Calculated properties

Calculations on Pd3In in Pm-3m with mBEEF yield an electronic DOS in a window of about ±0.4 eV centered on the Fermi energy of 0.727 states/eV per atom. Calculations on a neutral tungsten-on-ruthenium antisite defect (WRu) in WRuCo2 in P4/mmm (calculated in a cell of 32 atoms) with HSEsol yield an electronic DOS in a window of about ±0.4 eV centered on the Fermi energy of 0.378 states/eV per atom. Calculations on TaNb5C3 in R3 with HSE06 yield an electronic DOS in a window of about ±0.4 eV centered on the Fermi energy of 0.259 states/eV per atom. Calculations on Ta5MoIr6 in Cm (mid pair) with HSE06 yield an electronic DOS in a window of about ±0.4 eV centered on the Fermi energy of 0.542 states/eV per atom.